[r²SCAN] CsRb5Au2C8N8 in P1: Rb–neighbour distance averaged over the 10 closest atoms = 3.256 Å